DFT results

- Lu2CAt2 [No. 164], freestanding sheet, 1L nanosheet: HSE06+D3 computed VBM–CBM gap 0.74 eV
- SrNiO3 (strontium nickelate) [No. 62], (001) facet, d_slab = 5.3 Å: HSE06 computed VBM–CBM gap 1.38 eV
- NbW4S10 [No. 8]: HSE06+D3(BJ) computed VBM–CBM gap 0.00 eV
- CrIr [No. 65]: HSE06 computed VBM–CBM gap 0.00 eV
- Ti6CoCu (100) [No. 139], d_slab = 6.3 Å: HSE06 computed VBM–CBM gap 0.00 eV
- MgCdZnSe3 (010) [No. 44], d_slab = 4.2 Å: HISS computed VBM–CBM gap 3.55 eV
- CrRu3Al2 [No. 65]: PBEsol computed VBM–CBM gap 0.00 eV
- MgAgCl3 (10-10) [No. 162], d_slab = 5.7 Å: HSE06 computed VBM–CBM gap 4.78 eV
- TiTe [Pnma]: MGGAC computed VBM–CBM gap 0.00 eV
- Ga5N2P2As [No. 44]: HISS computed VBM–CBM gap 1.72 eV
- La4PtCu3 [Pmm2]: PBEsol computed VBM–CBM gap 0.00 eV
- Ba2BiSbO6 (010) [No. 12], d_slab = 9.0 Å: PBEsol computed VBM–CBM gap 0.82 eV
- Mg4PtSi2 (11-20) [No. 166], d_slab = 8.8 Å: HISS computed VBM–CBM gap 0.00 eV
- IrAsTe (100) [No. 14], d_slab = 12.4 Å: HISS+SOC computed VBM–CBM gap 1.15 eV
- V7Pt [I4/mmm], (100) surface, 8.4 Å film: HSE06 computed VBM–CBM gap 0.00 eV
- Li2RuBr6 [No. 162], freestanding sheet, 1L nanosheet: r2SCAN+D3(BJ)-ATM (remark: doubtful: the run may have ended in a false, metastable or unconverged electronic or spin state) computed VBM–CBM gap 0.00 eV